r2SCAN run on ScAlO3 perovskite, substitutional arsenic on the oxygen site (AsO) (site 1 of 2), 4.17% As-doped (remark: doubtful) finished: total spin moment m_s of the cell = 1 μB
PBE run on Co, (0001) film, about 12 Å thick, with Rh for the outermost Co finished: calculated band gap = 0.00 eV
PBE run on ordered Sn0.25Si0.25Ge0.5 (space group Pmm2), substitutional phosphorus on the silicon site (PSi), 12.5% P-doped finished: calculated electronic gap between occupied and empty levels = 0.000 eV
r2SCAN run on HfTiTaN3(11-20) slab (space group P3m1), slab thickness = 6.1 Å finished: DOS within ~0.2 eV of E_F = 0.513 states/eV per atom